First-principles data

Within r²SCAN shifted to the HSE06 gap, monoclinic Rb$_3$TbDy$_2$O$_6$ [C2/m, No. 12] is found to have a refractive index at long wavelengths of 1.83, an electronic permittivity of 3.36, a refractive index at 589 nm of 1.86, a birefringence at long wavelengths of 0.064, a birefringence at 589 nm of 0.069 and a Abbe number of 41. Within r2SCAN, LaFe2Al9 [P6/mmm] is found to have an electrons per atom (filled shells, La 5d) of 1.9, a band centre from the Fermi level (filled shells, La 5d) of -2.41 eV, an electrons per atom (filled shells, La 4f) of 0.2, a band centre from the Fermi level (filled shells, La 4f) of -0.97 eV, an electrons per atom (filled shells, Fe 3d) of 7.2 and a band centre from the Fermi level (filled shells, Fe 3d) of -1.70 eV.